Simulation summary

At the AM05 level, iron incorporated on the manganese sublattice in KLiMnO2 [C2/m] (1 in every 6 substituted) (remark: doubtful: it includes the strain energy of another functional's geometry) shows an energy of substitution of 0.82 eV. At the DFT-r2SCAN level, HfO4V [Pc] shows an enthalpy of formation of -3.26 eV atom⁻¹.